Formula & Space group & Method & Remark & Highest zone-center phonon frequency [cm⁻¹] \\
\hline
RbK2LaBr6 & R3, no. 146 & PBEsol & without LO-TO splitting & 161 \\
ScZrP2 & P4/mmm & HSE06 & without LO-TO splitting & 354 \\